According to r2SCAN+rVV10, Mg-doped rocksalt ZnS with 16.7% of the cation sites substituted (zero external stress, random alloy modelled by one Zn40Mg8S48 SQS) has a mean Bader charge on Zn atoms of 1.05 e, a mean Bader charge on Mg atoms of 1.70 e and a mean Bader charge on S atoms of -1.16 e.

According to r2SCAN+rVV10, Co-doped zinc-blende ZnO (8.33% of cations replaced) (zero external stress, random alloy modelled by one Zn44Co4O48 SQS) (remark: an electronic state is unsure) has a mean Bader charge on Zn atoms of 1.28 e, a mean Bader charge on Co atoms of 1.27 e and a mean Bader charge on O atoms of -1.28 e.